DFT results

r2SCAN run on an O vacancy with Mg in place of Hf beside it near the interface of amorphous HfO2 on amorphous SiO2, 0.3 Å into the amorphous HfO2 from interface 1 (remark: one site in one model; a lower structure may be missing; not checked against measurements) finished: passivation reaction energy (negative if exothermic) exchanging atoms with hcp Mg and hcp Hf (Fermi level at mid-gap of amorphous HfO2) = 0.88 eV